Computed values

We ran r2SCAN meta-GGA on the (100) surface of WFeIr2 (I4/mmm) (thickness t = 7.7 Å) and found that its net magnetization is 0.6 μB per atom.
We ran DFT (PBEsol) on the (010) surface of Ce2Ni2Sn (Immm) (thickness t = 8.6 Å) and found that its net magnetization is 0.2 μB per atom.
We ran r2SCAN meta-GGA on the (001) surface of PtNi2 (I4_1/amd) (thickness t = 16.5 Å) and found that its net magnetization is 0.7 μB per atom.
When a 2D slab of VTeSe4 (C2/m) (thickness of 3 layers) is calculated with DFT-LDA, the net magnetization is 0.2 μB per atom.
When Li2EuGeS4 (I-42m) is calculated with HISS, the net magnetization is 0.9 μB per atom.
We ran DFT (PBEsol) on the (100) surface of VBiO3 (Pnma) (8.4 Å film) and found that its net magnetization is 0.4 μB per atom.
We ran DFT-LDA on a (100) film of Mn3Ga2Al2 (about 8 Å thick (on the ordered crystal's own axes), with Sn for the outermost Al) and found that its net magnetization is 1.2 μB per atom.
When a (010) film of TaMoSi (about 12 Å thick ({100} on the underlying tetragonal axes), with Ti for the outermost Ta) is calculated with HSE06 hybrid DFT, the net magnetization is 0.2 μB per atom.